DFT (PBEsol) predicts that rutile (titanium dioxide) ((001) biaxial strain, ε = +0.75%) has an ε_⊥ (normal to the (001) plane) of -0.469 %.

DFT-LDA gives Ge2N2O in Cmc21 (+2% biaxial strain in the (100) plane) a conduction-band effective mass of 0.36 m_e.

DFT (PBE) predicts that Li3Mn2Zn3 in P4mm has a lattice constant a of 4.133 angstrom, a lattice parameter c of 7.116 angstrom, a density of 4.465 g cm⁻³ and an average nearest-neighbor distance of 2.662 angstrom.

DFT-LDA gives PAsO4 in Pnma a directional harmonic mean hole mass ⟨1/m_h*⟩⁻¹ of 1.705 m_e.